## γ-TiAl
G0W0@r²SCAN results
lifetime of electrons at 2 eV by G0W0: 4.0 fs
inelastic mean free path of electrons at 2 eV by G0W0: 1.6 nm
inelastic mean free path of electrons at 5 eV by G0W0: 0.7 nm
lifetime of holes at 2 eV by G0W0: 4.3 fs
inelastic mean free path of holes at 2 eV by G0W0: 2.06 nm

## Y2GeAs [Cmcm, No. 63]
DFT-r2SCAN results
shear modulus: 52 GPa
Young's modulus: 128 GPa

## SmPdAl [Pnma]
DFT-r2SCAN results
energy of formation: -0.89 eV per atom

## MgCd2Se3 [Imm2]
Boltzmann equation in r²SCAN+rVV10 results
share of the lattice thermal conductivity that is tunnelling between modes at 300 K by the Boltzmann equation in r2SCAN: 1.63 %
ratio of the best direction's lattice thermal conductivity to the worst's at 300 K by the Boltzmann equation in r2SCAN: 1.35
lattice thermal conductivity in its worst direction at 300 K by the Boltzmann equation in r2SCAN: 4.18 W/(m K)
mean width of the phonons, as a share of their frequency, at 300 K by the Boltzmann equation in r2SCAN: 1.76 %
mean lattice thermal conductivity at 300 K by the Boltzmann equation in r2SCAN: 4.94 W/(m K)